DFT results

compound; space group; system; functional; remark; result
monoclinic ZrO2; P21/c; C on O's site next to a vacancy of O, charge -2, on the O site with 4 Zr at 2.15 to 2.27 Å; r2SCAN; such values missed their lab check; "O 1s binding energy shift relative to defect-free bulk in the initial-state approximation (single atom 3.3 Å from the defect centre) -0.43 eV; O 1s binding energy shift relative to defect-free bulk in the initial-state approximation (single atom 3.9 Å from the defect centre) -0.24 eV; O 1s binding energy shift relative to defect-free bulk in the initial-state approximation (single atom 4.0 Å from the defect centre) -0.38 eV; O 1s binding energy shift relative to defect-free bulk in the initial-state approximation (single atom 5.4 Å from the defect centre) -0.51 eV"
single Re adatom on a free-standing pristine 1T-TiS2 monolayer; -; -; RPBE on r2SCAN+rVV10 geometries; "the same calculation in r2SCAN+rVV10 missed its lab check; a second code binds it more weakly"; "binding strength at the deepest site, measured from the isolated atom (positive if bound) 5.32 eV; energy of the transition state for crossing the sheet, with the free atom as zero -3.66 eV"
a-In–Ga–Zn–O with cation ratio In:Ga:Zn = 1:1:4; -; "Zn atom (bonded to 4 O; 3.07 Å from the defect) at interstitial H (charge -1; as H on metal; nearest metals Ga at 1.5 Å, In at 2.3 Å, Zn at 2.5 Å, Zn at 2.5 Å and Zn at 3.1 Å)"; LAK on r2SCAN geometries; "such values missed their lab check; a learned potential made the glass; usually not the lowest form at this charge; includes a lasting rearrangement of the glass"; QCC C_Q for Zn-67 -24.1 MHz
gas-phase ion-pair formation e⁻ + Mo(NtBu)2(NH2)2 → Mo(NtBu)(NH2)2⁻ + NtBu⁺ (rearranged) + e⁻; -; -; PBE0-D3(BJ)//ωB97X-D3(BJ); not checked against measurements; thermodynamic threshold (T = 0 K) 10.08 eV
gas-phase dissociation GeH2(iBu) → GeH(iBu) + H; -; -; r2SCAN-D4//ωB97X-D3(BJ); not checked against measurements; bond dissociation energy D_0 2.53 eV
P–Ca pair (neutral atoms, isolated); -; lowest electronic state found, head-on collision, by centre-of-mass energy; scalar-relativistic CCSD(T); not checked against measurements; "turning-point distance for a collision energy of 1 eV 2.007 Å; turning-point distance for a collision energy of 3 eV 1.820 Å; turning-point distance for a collision energy of 10 eV 1.526 Å; turning-point distance for a collision energy of 30 eV 1.233 Å; turning-point distance for a collision energy of 100 eV 0.955 Å; turning-point distance for a collision energy of 300 eV 0.686 Å"
amorphous Si3N4 with 4.3 NH2 and 4.3 NH per nm²; -; reaction NH2* + BuNH2 → C4H10N* + NH3 (BuNH2 = butylamine), 1.16 nm² cell; rev-vdW-DF2//r2SCAN+rVV10; "not checked against measurements; its edge-sharing tetrahedra may be unusually reactive; one patch of a glass that a learned potential made; the slab has a lower form"; "adsorbed-product state energy with respect to the isolated reactants -0.66 eV; reaction energy to the fully separated products, referenced to the separated reactants -0.21 eV; E_des of the gaseous product 0.45 eV"
polar orthorhombic (Pca21) ZrO2 with La on 12.5% of the cation sites and compensating vacancies on 3.12% of the O sites; -; (001) film at +2% biaxial strain, one quasi-random Zr28La4O62 cell, single domain, axis 1 the long one and 3 along the polarization as counted from fluorite; PBEsol; "not checked against measurements; the polar phase is strongly distorted"; "stiffness coefficient C11 190 GPa; stiffness coefficient C22 306 GPa; stiffness coefficient C33 308 GPa; stiffness coefficient C23 105 GPa; stiffness coefficient C13 57 GPa; stiffness coefficient C12 48 GPa"